Simulation summary

Compound & Symmetry & Case & Functional & Remark & ⁹¹Zr dipolar hyperfine term T (A∥ = a_iso + 2T) [MHz] \\
\hline
monoclinic ZrO2 & P21/c & F on O's site next to Ga on Zr's site, charge -1, spin 1/2, on the O site with 3 Zr at a mean 2.09 Å, about C1 symmetry, nucleus: Zr with 7 O at 2.03 to 2.30 Å, 3.44 Å from the atom with the most spin & r²SCAN on HSE06 geometries & this charge is never the stable one; the isotropic part lacks core polarization; in a test radical the isotropic part was over 25% off the all-electron value & 0.52 \\